Computed values

| compound | symmetry | functional | volume per atom [Å³/atom] |
|---|---|---|---|
| MgCdO2 | P1 | DFT-PBEsol | 13.8 |